DFT results

Boltzmann equation in r2SCAN, with Si's mass set to 72.6 gives ZnGe₃Si₄As₂ in No. 119 (temperature: 300, mass of: Si, mass: 72.6) an orientation-averaged phonon thermal conductivity at room temperature from the Boltzmann transport equation using r²SCAN and a modified mass for one element of 31.41 W/m-K, a maximum directional κL at room temperature from the r2SCAN phonon Boltzmann transport equation with one element's mass modified of 36.79 W/m-K, a minimum over directions of the lattice thermal conductivity κl at room temperature from r2SCAN Boltzmann transport with mass substitution on one element of 20.64 W/m-K, a lattice thermal conductivity anisotropy κ_max/κ_min at room temperature with one element's mass changed (BTE, r2SCAN) of 1.78, a κ_lat (avg., isotopically pure, 300 K, r2SCAN-BTE, mass of one element modified) of 33.33 W/m-K and a mean relative phonon linewidth at room temperature (BTE, r2SCAN, one element's mass changed) of 0.43 %.

r2SCAN+U gives ErZr₃Ru₄ in No. 229 a D_calc of 9.90 g cm⁻³ and a density of states at the Fermi energy of 0.27 per eV per atom.

r²SCAN predicts that Y₆ZrN₇ in No. 148 has a minimum over directions of the r2SCAN phonon-limited resistivity ρ at room temperature of 20.64 μΩ·cm, a resistivity anisotropy ρ_max/ρ_min (r2SCAN) of 1.29, a phonon-limited resistivity at 77 K from the Ziman formula (r2SCAN) of 1.10 μΩ·cm, a r2SCAN phonon-limited TCR at room temperature of 0.482 % per K, a Drude momentum relaxation time at room temperature calculated with r²SCAN of 18.4 fs and a plasma energy ħω_p (r2SCAN) of 3.45 eV.

r²SCAN gives Ti₁₀Ta₅C₁₂ in No. 146 a shear modulus G of 184 GPa and a Young's modulus (Y) of 444 GPa.

r²SCAN gives Ta₅MnFe₆Sb₆ in No. 115 (remark: the magnetic order is undecided) a net magnetic moment μ of 0.11 Bohr magnetons per atom.

LDA predicts that Co₂AlGe₂ in No. 156 has a shear modulus G of 92 GPa and a Young's modulus (Y) of 234 GPa.

Boltzmann transport at a constant relaxation time (r2SCAN's bands fitted to HSE06's, with spin-orbit coupling) predicts that Sb₂Se₃ in No. 164 (temperature: 600, bands: hse06) has an undoped Seebeck coefficient at 600 K of -92 μV/K.

r²SCAN predicts that a Sc₃B₄O(001) slab in No. 44 has a surface energy γ of 0.79 J m-2.

r²SCAN predicts that HoRuB₂ in No. 62 has a r2SCAN logarithmically averaged phonon energy ħω_log of 24.9 meV, a London magnetic penetration depth of the defect-free crystal from r2SCAN of 134 nm, an intrinsic coherence length ξ0 from r²SCAN of 5 nm, a spread of SC gap Δ(k) over the FS, r2SCAN of 46 %, an electron–phonon coupling constant times mean square phonon energy in r2SCAN of 1641 meV² and a μ₀H_c(0 K) of 388 mT.

r²SCAN predicts that the (001) surface of ZrNi2BeBC in I4mm (no spin) has a surface energy γ of 1.77 J m-2.

r²SCAN gives ordered Sc₀.₂₅Al₀.₇₅N in No. 31 a D_calc of 3.35 g cm⁻³, an E_hull (compound itself excluded from the hull) of 112 meV atom⁻¹ and an E_coh of 5.90 eV per atom.

r²SCAN predicts that Nb₂MoSe in No. 99 has a net magnetic moment μ of 0.00 Bohr magnetons per atom.

the Boltzmann equation for a metal (on r2SCAN's electron-phonon coupling, with PBEsol's spin-orbit correction) gives HfGeSi in No. 63 (spin-orbit: if heavy) a r2SCAN electron-phonon resistivity at room temperature, SOC-corrected where applicable of 21.28 μΩ·cm, a smallest principal value of the phonon-limited resistivity tensor at room temperature of 15.37 μΩ·cm, a ρ_max/ρ_min over crystal directions of 3.75, an electron λ_mfp (300 K, r2SCAN, any SOC correction applied) of 11.2 nm, a τ_Drude (300 K, r2SCAN, SOC-corrected where applicable) of 14.8 fs and a r2SCAN resistivity of a square wire of width 8 nm at room temperature, including any spin-orbit correction of 35.4 μΩ·cm.

derived from HSE06, and from the Bethe-Salpeter equation (on r2SCAN's bands, from G0W0's gap), with any spin-orbit correction gives MoO₃ in No. 189 (gap: G0W0) an optical gap (first bright exciton, SOC-corrected) of 3.47 eV.

Boltzmann equation in the hybrid HSE06 gives CrRh₃O₆ in No. 146 (temperature: 300) an average phonon linewidth-to-frequency ratio at room temperature from the Boltzmann transport equation with HSE06 of 0.40 % and an off-diagonal share of the lattice thermal conductivity at room temperature in an HSE06 BTE calculation of 0.00 %.

r2SCAN+rVV10 predicts that Ag₃Cd₃Ga₁₁Te₂₀ in No. 146 has a lattice thermal conductivity along the a axis at room temperature from the Boltzmann transport equation with r2SCAN of 0.93 W/m-K, a lattice thermal conductivity along the b axis at room temperature (BTE, r2SCAN) of 0.93 W/m-K, a lattice thermal conductivity κL in the c direction at room temperature from the phonon BTE with the r2SCAN functional of 1.00 W/m-K, a phonon mean free path at which the normalized cumulative κL reaches 0.5 (BTE with r2SCAN, T = 300 K) of 156.4 nm, an isotope-pure κph at room temperature, averaged over directions (BTE, r2SCAN) of 0.96 W/m-K and a τ_4ph⁻¹/τ_tot⁻¹ for heat-carrying modes (r2SCAN-BTE, T = 300 K) of 16.4 %.